First-principles data

crystal	case	method	remark	result
a Ge dangling bond (backed by three Ge) near the interface of GeO2 on Ge(111)	0.8 Å into the Ge from interface 2	TASK	one site in one model; the same calculation in HSE06 failed its lab check on Si and SiC	transition level above valence band of Ge (0/-1) 0.04 eV
H interstitial close to the Ge(001)/HfO2 interface	1.4 Å into the amorphous HfO2 from interface 2, the lower (001) face of Ge against HfO2, bonded to 1 O at charge +1, bonded to 2 Hf at charge -1	HISS	one site in one model; one charge is only metastable; includes a wider rearrangement of the stack; its depth differs with its charge; the same calculation in HSE06 missed its lab check	transition level above valence band of Ge (+1/-1) 2.42 eV